DFT results

Crystal, Space group, System, Functional, Remark, "Mean change in bond length after relaxation, relative to the as-cut structure [%]", Maximum internuclear distance across the wire [Å]
hexagonal TaN, P-6m2, "freestanding 1.34-nm-diameter nanowire oriented along the [0001] direction, 38-atom Ta19N19 repeat unit", DFT-r2SCAN, "magnetic here, unlike the bulk, perhaps spuriously", -1.3, 12.4